* TaCo3 (space group #59): r²SCAN (remark: without LO-TO splitting) highest phonon wavenumber at q = 0 (without LO–TO splitting) 267 cm^-1
* BaCa2Zn (space group P4/mmm): MACE-MPA-0 (machine-learned potential) second-order elastic constant C44 11.59 GPa, ν_H 0.251, polycrystalline longitudinal elastic wave velocity v_l 3.302 km s⁻¹, aggregate shear-wave velocity V_S 1.905 km s⁻¹, Debye temperature Θ_D from the average sound velocity 188.2 K
* Cu2Co2PtNi (space group #123), (001) in-plane biaxial strain of -0.5%: EAM (force field) (remark: without LO-TO splitting) highest phonon wavenumber at q = 0 (without LO–TO splitting) 288 cm^-1
* BaAl2PtAu (space group #107): GGA-PBEsol formation energy -0.76 eV per atom
* Sr5MgSe6 (space group #12): GGA-PBEsol hole effective mass (harmonic mean over directions) 0.393 m_e, G_H 28.80 GPa, Hill-averaged Young's modulus 71.77 GPa, maximum phonon frequency at Γ (simulation cell) 187.0 cm^-1, ν_H 0.246, polycrystalline longitudinal elastic wave velocity v_l 4.314 km s⁻¹
* Cu2TiTe3 (space group #44): GGA-PBEsol formation energy -0.18 eV per atom
* Sc4P3Se (space group #221): optB86b-vdW V/N 18.8 A^3/atom
* GaSb3Se3Te3 (space group Pm): r²SCAN+rVV10 lowest zone-centre optic mode frequency (negative when imaginary) -50.27 cm^-1